Calculated properties

Within r2SCAN, LaMg2Ni in Cmcm is found to have a minimum lanthanum–nickel bond distance d_min of 2.76 angstrom and a minimum magnesium–nickel bond distance d_min of 2.76 angstrom.

Within r2SCAN, Zr2Ru5GeSi2 in P4/mbm is found to have a minimum ruthenium–silicon bond distance d_min of 2.34 angstrom, a minimum ruthenium–germanium bond distance d_min of 2.62 angstrom and a minimum zirconium–silicon bond distance d_min of 2.74 angstrom.